1. reaction Mo((CH3)3CN)2(N(CH3)2)2* → Mo((CH3)3CN)(N(CH3)2)2* + (CH3)3CN* on Si-terminated hexagonal MoSi2(10-11): harmonic transition-state theory on RPBE//rev-vdW-DF2 (remark: the saddle has no imaginary mode on a rigid slab) log10 of the backward rate constant in site⁻¹ s⁻¹ at 300 °C and unit coverages -10.1, log₁₀ of the surface reaction probability per collision from the gas phase at 300 °C -29.2
2. short-circuited Pt(111)/wurtzite AlN(0001)/Pt(111) capacitor, 16 cation layers thick, fcc Pt strained to match the film, abrupt interfaces, single domain: PBEsol on r2SCAN+rVV10 geometries (remark: the same calculation in HSE06 missed its lab check; an electrode reconstructed) electron barrier Φe at the interface with negative bound polarization charge 2.98 eV, Schottky barrier for electrons ΦBn (P toward the contact) 2.96 eV, p-type SBH (polarization away from the interface) 1.24 eV, p-type Schottky barrier with polarisation pointing towards the interface 1.26 eV